Calculations on Ti4MoGeSi2 [No. 63] with r2SCAN yield a volume per atom of 15 Å³/atom.